Simulation summary

formula & symmetry & case & theory & remark & result \\
\hline
smithsonite (zinc carbonate) & - & - & WC & - & hole eff. mass (directional harmonic avg.) 1.666 m₀ \\
orthorhombic GeI$_{3}$Tl & Cmcm & - & LDA & - & hole eff. mass (directional harmonic avg.) 0.366 m₀ \\
tetragonal Ba$_{3}$HfO$_{9}$Sn$_{2}$ & P4/mmm & at 3 GPa & PBE & - & hole eff. mass (directional harmonic avg.) 1.579 m₀ \\
tetragonal O$_{6}$Sr$_{2}$TiZr & P4/mmm & - & LDA & doubtful & hole eff. mass (directional harmonic avg.) 1.221 m₀ \\
trigonal Br$_{3}$CuNa$_{2}$ & P$\bar{3}$m1 & - & AM05 & - & hole eff. mass (directional harmonic avg.) 1.917 m₀ \\
Cd4S3Se & P-43m & +2% uniaxial strain along [110] & PBE & - & hole eff. mass (directional harmonic avg.) 0.244 m₀; strain energy 1.447 meV per atom; σ$_{uniaxial}$ (tensile > 0) 0.924 GPa \\
monoclinic ordered MoS$_{0.25}$Se$_{1.75}$ & Cm & +2.4% biaxial strain in the (100) plane & LDA & - & hole eff. mass (directional harmonic avg.) 0.723 m₀ \\
monoclinic ordered Mg$_{0.5}$Zn$_{0.5}$Cl$_{2}$ & P2/m & - & PBE+D3(BJ) & doubtful & hole eff. mass (directional harmonic avg.) 1.913 m₀ \\